## BaHfAs$_2$O$_8$ in #12, at 4 GPa
HSEsol results
calculated E$_{gap}$: 5.98 eV

## La2Sc3P4As in Imm2, +2.4% biaxial strain in the (010) plane
AM05 results
calculated E$_{gap}$: 0.00 eV

## ordered PbGe$_{0.5}$Si$_{4.5}$ in #156
OFR2 results
calculated E$_{gap}$: 0.00 eV

## MgSn$_2$WO$_6$ in #146
GGA-PBEsol results
calculated E$_{gap}$: 1.71 eV

## strontium lutetium oxide in #63
HSE results
calculated E$_{gap}$: 4.70 eV

## ordered W$_{0.25}$Mo$_{0.75}$C in #187
GGA-PBEsol results
calculated E$_{gap}$: 0.00 eV

## YNiHgSi$_2$ in #119
PBEsol+DMFT results
calculated E$_{gap}$: 0.00 eV

## GeO in Fm-3m
WC+SOC results
remark: doubtful: so small a gap may close between the k-points
calculated E$_{gap}$: 0.05 eV